{"compound": "Br8KNpSr2", "space_group": "P2/m, no. 10", "method": "r2SCAN+rVV10 shifted to the HSE06 gap", "direct-transition absorption onset at α = 1 × 10⁴ cm⁻¹ [eV]": 5.01, "computed optical absorption onset relative to Eg [eV]": 1.23, "direct-transition absorption onset at α = 10 × 10⁴ cm⁻¹ [eV]": 5.19, "direct absorption coefficient at 589 nm [per μm]": 0.00, "ideal solar cell efficiency for a 0.5 μm thick absorber with direct absorption only [%]": 0.0}
{"compound": "NPtSr", "space_group": "P4/mmm, no. 123", "method": "DFT-r2SCAN", "single-crystal elastic constant C11 [GPa]": 122, "single-crystal elastic constant C12 [GPa]": 50.8, "single-crystal elastic constant C13 [GPa]": 42.2, "single-crystal elastic constant C33 [GPa]": 546, "single-crystal elastic constant C44 [GPa]": 24.3, "single-crystal elastic constant C66 [GPa]": 52.5}
{"compound": "PdCr2S4", "space_group": "Fd-3m", "method": "DFT-r2SCAN", "spectral reflectance R(λ) at 450 nm [%]": 36, "spectral reflectance R(λ) at 550 nm [%]": 33, "spectral reflectance R(λ) at 633 nm [%]": 29, "spectral reflectance R(λ) at 650 nm [%]": 28}
{"compound": "C12H14Br2I4N2Pb", "space_group": "P21/c, no. 14", "method": "r2SCAN+rVV10", "nearest-neighbour N–H distance [Å]": 1.03, "nearest-neighbour H–C distance [Å]": 1.08, "nearest-neighbour C–C distance [Å]": 1.38, "nearest-neighbour C–Br distance [Å]": 1.90, "nearest-neighbour H–I distance [Å]": 2.55, "nearest-neighbour Pb–I distance [Å]": 3.19}
{"compound": "AuPt2Zn6", "space_group": "C2/m, no. 12", "method": "DFT-r2SCAN", "computed bandgap [eV]": 0.00}
{"compound": "C10H9CuN3O6PV", "space_group": "P-1", "method": "r2SCAN+rVV10", "computed smallest direct gap [eV]": 1.38}
{"compound": "MnO8P2Ti", "space_group": "P21/m, no. 11", "method": "DFT-HSE06", "computed smallest direct gap [eV]": 2.91}
{"compound": "Li3NdSe3", "space_group": "R-3, no. 148", "method": "DFT-r2SCAN", "nearest-neighbour Li–Se distance [Å]": 2.57, "nearest-neighbour Nd–Se distance [Å]": 2.95}